Computed values

r2SCAN+rVV10 predicts that SrAs2 [P2_1/m, #11] has a real part of the dielectric function at 633 nm of 9.9 and an ε″(633 nm) of 11.
r²SCAN gives Sr2Ca6Ni [Fm-3m] a real part of the dielectric function at 633 nm of -8.5 and an ε″(633 nm) of 7.3.
r2SCAN+rVV10 predicts that La2AsSe [I4_1/amd, #141] has a real part of the dielectric function at 633 nm of 6.2 and an ε″(633 nm) of 1.7.
r²SCAN predicts that Hf4Ir3Zn [I4/mmm, #139] has a real part of the dielectric function at 633 nm of -2.1 and an ε″(633 nm) of 18.
r²SCAN predicts that Y2Ir3Al9 [Cmcm, #63] has a real part of the dielectric function at 633 nm of 14 and an ε″(633 nm) of 14.
r²SCAN gives Ti4Rh15Sn [P4/mmm, #123] a real part of the dielectric function at 633 nm of -3.8 and an ε″(633 nm) of 40.
r²SCAN gives Dy3Os [Pnma, #62] a real part of the dielectric function at 633 nm of 3.5 and an ε″(633 nm) of 21.
r²SCAN predicts that MgAuZn4 [Cmcm, #63] has a real part of the dielectric function at 633 nm of -24 and an ε″(633 nm) of 22.